{"formula": "pyrite-type N2Si", "case": "+1.2% (001) biaxial strain", "xc": "GFN1-xTB (tight binding)", "volume per atom [Å³ per atom]": 7.9}
{"formula": "Ag8V", "sg": "#139", "xc": "r²SCAN", "volume per atom [Å³ per atom]": 17.3}
{"formula": "Ti2HfMoC4", "sg": "C2/m", "xc": "HSE06", "volume per atom [Å³ per atom]": 10.5}
{"formula": "Sr4In2Ag6Sn3Ge5", "sg": "Fmm2", "xc": "HSE06", "volume per atom [Å³ per atom]": 23.9}